| Crystal | Symmetry | System | Theory | Remark | Result |
|---|---|---|---|---|---|
| CuSn4 | P4/nbm | - | r2SCAN | - | unit-cell parameter a 6.324 Å; unit-cell parameter c 6.042 Å; calculated density 7.399 g/cm3; mean NN distance 2.786 Å; minimum atomic pair distance r_min 2.786 Å |
| SrWO4 | C2/c, monoclinic | substitutional Rh on the W site, 1 in 4 | PBE0-1/3 | - | theoretical HOMO-LUMO gap 3.282 eV; total spin magnetic moment of the cell 1 μB; maximum site-projected spin moment 0.420 μB |
| Nb8V2Mo | C2/m, monoclinic | (1 0 0) face, 7.5 Å film | HSE06 | doubtful: it includes the strain energy of another functional's geometry | surface energy per unit area 2.7 J/m² |
| AgAuPdSn | P3m1, trigonal | (11-20) face, 7.7 Å film | r2SCAN+D3(BJ)+SOC | doubtful: it includes the strain energy of another functional's geometry | surface energy per unit area 1.0 J/m² |
| Pd25Ge9 | P-3, trigonal | - | r2SCAN+rVV10 | - | formation energy -0.5 eV atom⁻¹ |
| CaLaO4 | Cm, monoclinic | - | AM05 | - | density of electronic states g(E) within roughly 0.2 eV on either side of the Fermi level 0.994 states/eV per atom |
| Zr3Co2PdAl3 | P-62m, hexagonal | (10-10) face, 6.0 Å film | PBEsol | - | density of electronic states g(E) within roughly 0.2 eV on either side of the Fermi level 1.052 states/eV per atom |
| Ta2W3C5 | P-6m2 | - | r2SCAN+SOC | - | formation energy -0.2 eV atom⁻¹ |